Computed values

r2SCAN on HSE06 geometries run on sapphire (Al2O3), V_Al–Hf_Al complex, charge +1, spin 3/2, about C1 symmetry, nucleus: Al with 6 O at 1.83 to 1.96 Å, 3.71 Å from the atom with the most spin (remark: the ground state is unsure) finished: quadrupole coupling eQVzz/h of ²⁷Al = -2.69 MHz, net spin on the atom (in its Voronoi cell) = -0.010 electrons